Simulation summary

Calculations on polar orthorhombic (Pca21) ZrO2 with Al on 12.5% of the cation sites and compensating vacancies on 3.12% of the O sites, with the dopants filling adjacent cation planes in turn, normal to the polar phase's a axis (stress-free, Zr28Al4O62 cell, uniform polarization reversal with the polar and spacer layers swapping roles) with DFT (PBEsol) (remark: not checked against measurements; the polar phase is strongly distorted) yield an energy barrier to polarisation reversal, ΔE$_{b}$ of 42.0 meV per formula unit, a ΔE(reversed − initial), same dopant site occupancy of 38.3 meV per formula unit and a ½ΔP on switching, c-axis component of 36.1 μC cm⁻².
With r2SCAN with half a core hole, we obtain for an O atom (neighbours In at 2.09 Å (which has 5 O), In at 2.14 Å (4 O), In at 2.21 Å (5 O), In at 2.21 Å (6 O)) in reduced-density amorphous InGaZnO$_{4}$ (ρ = 5.53 g cm⁻³) (pristine structure from quench run 7, 1 eV line broadening, absolute energy scale set by the measured peak of ZnO) (remark: such values missed their lab check; a learned potential made the glass) an O K-edge onset energy (σ = 0.25 Mb) of 531.77 eV, an intensity-weighted mean energy of the O K-edge absorption (528–548 eV) of 538.49 eV, a 1st peak energy in O K-XANES (of 3 peaks) of 534.3 eV, an O K-edge photoabsorption peak location (no. 2 of 3) of 537.6 eV and an O K-edge XANES peak position (peak 3 of 3) of 540.5 eV.
With RPBE on r2SCAN geometries, we obtain for Al migration by the vacancy mechanism in NbSi2 (P6222) (on Si's site, paired with a vacancy of Si) (remark: not checked against measurements) a solute–vacancy binding enthalpy at 0 K (positive when the pair is bound) of -0.01 eV.
With r2SCAN on r2SCAN+rVV10 geometries, we obtain for the reaction Si-N + H2S → Si-SH + H-N of one molecule with one Si-N bond in Si$_{2}$N$_{2}$O (amorphous) (single representative site, d(Si–N) = 1.69 Å, attacked Si coordination: 3 N + 1 O, leaving N coordination: 3 Si, ∠Si–N–Si = 121° and 139° to the breaking bond) (remark: barely checked against measurements; a learned potential made the glass; other bonds change too; probably about 0.2 eV too low, to judge by coupled cluster on molecules; the attacked bond doesn't fully break) an energy of the transition state with respect to the separated reactants (free molecule and glass) of 3.82 eV and a reaction barrier measured from the molecule's most stable state beside the bond of 0.57 eV.
With HSE06 on r2SCAN geometries, we obtain for a Ga atom (neighbours O at 1.82, 1.84, 1.85 and 1.85 Å; nearest metal Ga at 2.94 Å; 2.8 Å from the defect) at interstitial H (charge +1; as a hydroxyl; nearest metals Ga at 2.4 Å, Zn at 2.7 Å, Ga at 2.8 Å, Zn at 2.8 Å and Ga at 3.4 Å) in gallium zinc oxide (amorphous, 1 Ga per 1 Zn) (remark: such values missed their lab check; a learned potential made the glass) a quadrupole interaction constant C_Q of the ⁷¹Ga nucleus of 5.0 MHz and an electric field gradient asymmetry parameter of 0.37.
Calculations on Mn occupying a Si site at the coincidence-site-lattice Σ5 (310)[001] symmetric tilt boundary in fluorite NiSi$_{2}$ (solute at the most compressed Si site of the GB, 1 atom per 0.92 nm²) with DFT (r2SCAN) (remark: not checked against measurements) yield a segregation energy E$_{seg}$ (zero: solute substituting in bulk NiSi$_{2}$, negative: bound) of 0.59 eV.
With r2SCAN molecular dynamics, we obtain for one impact of a neutral 5 eV F atom on unsupported monolayer h-BN (normal incidence, aim point 0.1 Å from the highest-lying B, line–atom distances 0.10 Å (B, at top) and 1.38 Å (N, at top), 0 K, depth = distance below the highest host atom, negative when above) (remark: one trajectory, not a mean) a distance from the projectile to the nearest atom at 76.8 fs of 3.07 Å.
Calculations on the reaction CoCp(CO)2* → Co(CO)2* + (Cp)* on Si-terminated CoSi2(111) precovered with 5.4 CH3 per nm² (simulation cell of 1.49 nm² in the surface plane) with RPBE//rev-vdW-DF2 (remark: the surface itself rearranges; DFT didn't follow the whole path; the reactant is unbound in this method, so this means little) yield a reaction barrier measured from the adsorbed reactant of 0.15 eV.
With r2SCAN on r2SCAN+rVV10 geometries, we obtain for a surface O atom (bonded to H and 2 Zn; accepting an H bond from O; 0.2 Å above the adsorbate-free surface's top heavy atom) beside the adsorbed product of the step O-H* + InMe2(dmp) → O-InMe(dmp)* + CH4 (dmp = 3-dimethylaminopropyl) on hydroxylated wurtzite ZnO(0001) (5.6 bridging OH/nm²) (θ = 0.92 nm⁻²) (remark: the slab has an unscreened polarization field; the product may have lower forms) a net Bader charge of the oxygen atom in the ground state of -1.29 e and a Bader atomic charge q(O) in the core-hole final state, hole charge counted of -0.81 e.
With harmonic transition-state theory on RPBE//rev-vdW-DF2, we obtain for the reaction CHCN* → CHC* + N* on Al/Cu-terminated θ-CuAl2(101) (remark: the surface itself rearranges) a lg(k$_{fwd}$/s⁻¹) at 200 °C of -3.7, a lg(k$_{fwd}$/s⁻¹) at 300 °C of -0.9, a lg(k$_{fwd}$/s⁻¹) at 400 °C of 1.2 and a common logarithm of the rate constant of the back reaction in s⁻¹ per site, at 300 °C and unit coverages of 3.7.
With PBEsol ΔSCF on r2SCAN+rVV10 geometries, we obtain for a C atom (bonded to 3 H and Al; C-Al 1.95 Å) of intact adsorbed AlMe3 on bare monoclinic-phase HfO$_{2}$ (001) substrate (θ = 0.95 nm⁻²) (remark: not checked against measurements; the surface is metastable, as it has a lower form; at best metastable, as a reacted form is lower) a C 1s core-level shift (CLS) referenced to C coordinated by 3 H and Al in the free AlMe3 molecule of -1.01 eV.
Calculations on the second transition state in the aqueous cleavage of the Si-O bond of SiH2(SiH3)-OH (a cluster model of silicon) by OH⁻ (3 further explicit waters, etchant at 1 mol/L, associative path; at this point: Si-O breaks) with B3LYP-D4/C-PCM yield a r(Si–O_leaving) of 2.429 Å and an imaginary frequency magnitude of 127 cm-1.
With rev-vdW-DF2, we obtain for the loss of one Cl atom from adsorbed RhCl3 to the Rh(111) surface, leaving RhCl2* and Cl*, at a CO precoverage of 9.9 per nm² (A = 1.01 nm²) (remark: this method missed its lab check on clean surfaces' barriers) a reaction barrier measured from the adsorbed reactant of 0.56 eV and a saddle-point energy with respect to the gaseous reactant of -1.38 eV.
Calculations on dissociative electron ionisation of an isolated Cr(C$_{6}$H$_{6}$)(CO)$_{3}$ molecule into Cr(CO)$_{3}$⁺, neutral C$_{6}$H$_{6}$ and 2 outgoing electrons with ωB97M-V//ωB97X-D3(BJ) (remark: not checked against measurements; far from the other functionals) yield a thermochemical onset at 0 K of 8.38 eV.
Calculations on a C atom (in C4H12NSi; bonded to 3 H and C; one of 2 alike) of the adsorbed product of the step SiH2(NEt2)2 → SiH2(NEt2)* + NEt2* on bare TiN(100) (coverage 0.86 per nm²) with PBEsol ΔSCF on r2SCAN+rVV10 geometries (remark: its lab check passed, but had no case like this; the program warned about the relaxation's electronic state; the product may have lower forms; the hole is probably overscreened in this small cell) yield a binding energy of the C 1s photoemission line (zero at the Fermi level, calibrated using one measured line) of 286.05 eV.
With DFT (r2SCAN), we obtain for an O atom (bonded to 2 In and 1 Ga; 3.54 Å from the defect) at an O vacancy holding one H (charge -1; as H on metal; the missing O was bonded to 1 In, 2 Ga and 1 Zn; nearest metals Zn at 1.6 Å, Ga at 2.0 Å, Ga at 2.1 Å, In at 2.5 Å and Ga at 2.9 Å) in a-InGaZnO (In:Ga:Zn = 2:3:1) (remark: such values missed their lab check; a learned potential made the glass; it may ionize in a larger cell; metals trap two of the electrons, and in HSE06 such forms are almost never as stable as charge +1) a ¹⁷O quadrupolar coupling constant C_Q of 4.99 MHz and an electric field gradient asymmetry parameter of 0.29.
Calculations on clean amorphous Al$_{2}$O$_{3}$ with adsorbed ZrCl$_{4}$ (molecularly adsorbed at 0.90 per nm²) with ωB97M-V//r2SCAN+rVV10 (remark: not checked against measurements; one small patch, and a learned potential made the glass; at best metastable, as a reacted form is lower in r2SCAN+rVV10) yield an E$_{ad}$ (negative values indicate attraction to the surface) of -3.16 eV.
Calculations on Al-Ta co-doped m-Hf$_{0.5}$Zr$_{0.5}$O$_{2}$ (P21/c), 6.25 cat% Al and 6.25 cat% Ta (coherent with the (001) plane of the polar phase at -2% biaxial strain, in its own most stable orientation, one SQS supercell (Hf$_{14}$Zr$_{14}$Al$_{2}$Ta$_{2}$O$_{64}$)) with r2SCAN+rVV10 (remark: not checked against measurements) yield an energy difference from the polar Pca2_1 film, E − E$_{film}$(Pca2_1) of -32.9 meV per formula unit.
With r2SCAN+rVV10, we obtain for the etch step (*C)3CH + F(g) → (*C)3C• + HF(g) (F• taking H) on diamond(111):H, one H on each outermost C (lateral cell area of 0.88 nm²) (remark: not checked against measurements; its electronic state is in doubt; the gas has taken charge in one state, which semilocal DFT tends to put too low) an adsorption energy before reaction (negative if bound) of -1.60 eV.
With HSE06-D3(BJ)//r2SCAN+rVV10, we obtain for the reaction Si2Cl6 → SiCl3* + SiCl3* (dissociative adsorption; SiCl3 = trichlorosilyl) on bare (101) surface of anatase TiO$_{2}$ (periodic cell with a 1.16 nm² cross section) (remark: r2SCAN+rVV10 missed its lab check on barriers) an E(TS) − E(adsorbed reactants) of 1.25 eV, a transition-state energy relative to the separated reactants of 0.14 eV, a reverse activation energy of 1.49 eV and an overall ΔE‡ (greatest rise from any state to any that follows it) of 1.25 eV.
With DFT (PBEsol), we obtain for amorphous Mo$_{54}$N$_{36}$O$_{10}$ (a-Mo$_{54}$N$_{36}$O$_{10}$) (generated by melt quenching) (remark: not fully relaxed; a learned potential made the glass) a typical nearest-neighbor distance r$_{NN}$ among O atoms of 2.69 Å, a typical O→N NN distance of 2.62 Å, a typical O→Mo NN distance of 2.02 Å, a typical nearest-neighbor distance r$_{NN}$ among N atoms of 2.71 Å, a typical N→Mo NN distance of 2.01 Å and a typical nearest-neighbor distance r$_{NN}$ among Mo atoms of 2.64 Å.
With CCSD(T)//ωB97X-D3(BJ), we obtain for the reaction of Al(NH$_{2}$)F$_{2}$ with NH$_{3}$ to form Al(NH$_{2}$)$_{2}$F and HF in the gas phase an enthalpy of reaction at 298 K of 92.1 kJ mol⁻¹.
With PBEsol ΔSCF on r2SCAN geometries, we obtain for a Sn–F defect pair (Sn$_{\mathrm{Ge}}$–F$_{\mathrm{i}}$) in Ge (germanium) (at the measured lattice, charge +1, atom: F with 1 Ge at 1.88 Å and 1 Sn at 2.08 Å, part of the defect) (remark: such values missed their lab check, which had only other elements; one k-point can split like atoms by about 0.3 eV) a F 1s core-level shift with respect to the fluorine interstitial in the -1 charge state of 3.30 eV.
Calculations on an O atom (bonded to 4 In; 2.90 Å from the defect) at interstitial H (charge +1; as a hydroxyl; nearest metals In at 2.4 Å, In at 2.4 Å, In at 2.5 Å, In at 2.7 Å and In at 3.5 Å) in a-In$_{2}$O$_{3}$ with DFT (r2SCAN) (remark: not checked against measurements; a learned potential made the glass; the structure isn't a minimum in HSE06; without the cell's charged background, about 0.2 eV higher per unit of positive charge; with the core hole its sign may differ) yield an O 1s binding energy shift in the initial-state approximation, relative to the O mean in the pristine film of 0.19 eV and a ΔE$_{B}$(O 1s, initial state) with respect to the same site in the defect-free cell of 0.11 eV.